Calculated properties

| formula | system | functional | remark | solution energy (from the free gas, negative if bound) [eV] |
|---|---|---|---|---|
| amorphous SiO2 of low density | one triplet O2 molecule, at one cell's lowest site, centred 3.14 Å from the nearest atom of the undisturbed glass, closest contact O to O 3.15 Å | PBE0-D3(BJ) on r2SCAN+rVV10 geometries | not checked against measurements; the glass is a bond-switching model; the search can miss sites where the gas takes an electron or reacts | -0.20 |